Computed values

According to DFT-PBEsol, zincblende gallium bismuthide (F-43m) has a theoretical density of 7.288 g cm⁻³, a mean nearest-neighbour distance of 2.742 Å, a unit-cell edge length a of 6.333 Å and an average of the 4 shortest interatomic distances from the Bi site of 2.742 Å. At the DFT-PBE level, TaNbN (P4/nmm) shows an E_form of -0.7 eV/atom. According to DFT-PBE, CuFeCoAu (Pmm2) ((001)-plane biaxial strain: +1.6%, cell clamped out of plane) has a magnetization M of 1.2 μ_B/atom. According to HSE06@PBE, Ga3AlB2N6 (Amm2) has a theoretical E_g^dir of 3.301 eV. At the DFT (r2SCAN) level, hexagonal-diamond germanium (-0.75% (0001) biaxial strain) shows a strain energy per atom of 1.568 meV per atom and an avg. in-plane stress (+ = tension) of -1.484 GPa. At the DFT-PBE level, Zr6CN3 (R3) (+2.25% uniaxial deformation along [0001], cell otherwise fixed) shows a mean density of states in a window of roughly ±0.2 eV centred on E_F of 0.636 states/eV per atom, a strain energy per atom of 7.600 meV per atom and a uniaxial tensile stress (negative in compression) of 7.426 GPa. At the LDA (VWN) level, NbWS3Se (P3m1) shows a mean density of states in a window of roughly ±0.2 eV centred on E_F of 0.460 states/eV per atom. According to DFT-PBE, ordered W0.5Mo1.5N (Imm2) (-0.8% (100) biaxial strain) has a volume per atom of 12 Å³/atom.